First-principles data

According to HSE06, TaCrN in P31m has a computed energy gap of 0.0 eV.
At the HISS level, CePdP in P63/mmc shows a computed energy gap of 0.0 eV.
At the rev-vdW-DF2 level, the (110) surface of ZrPdIn2 in P4/mmm (9.1 Å film) shows a computed energy gap of 0.0 eV.
According to PBEsol, half-Heusler TbPtSb (110) (4.6 Å thin film) has a computed energy gap of 0.0 eV.
According to HISS, CeAu4ZnGa in I-4m2 has a computed energy gap of 0.0 eV.
According to SG4, Mg4Ni2PdCu in C2/m has a computed energy gap of 0.0 eV.
According to HSE06, KHg4BiAs2 in P4mm has a computed energy gap of 0.0 eV.
According to HSE06, Sc5CoGa4 (110) in P4/mmm (4.5 Å thin film) has a computed energy gap of 0.0 eV.
According to HSE06, MgHg2S3 in Cmc21 has a computed energy gap of 1.7 eV.
According to HSE06, ZrInSeS (11-20) in R3m (7.2 Å thin film) has a computed energy gap of 0.0 eV.
At the rev-vdW-DF2 level, ScGeSbTe4 in Cm shows a computed energy gap of 0.5 eV.
According to N12-SX, a (0001)-oriented surface of dicesium cerium hexachloride (Cs2CeCl6) in P-3m1 (6.0 Å thin film) has a computed energy gap of 4.1 eV.
At the PBEsol level, In2TiF6 (010) in C2/m (7.5 Å thin film) shows a computed energy gap of 2.0 eV.
At the HSE06 level, CaGeSeO6 (11-20) in P312 (4.9 Å thin film) shows a computed energy gap of 4.6 eV.
At the HSE12s level, the (11-20) surface of ZrTiB4 in P6/mmm (4.6 Å film) shows a computed energy gap of 0.0 eV.
At the PBEsol level, TiPdAl in P63/mmc shows a computed energy gap of 0.0 eV.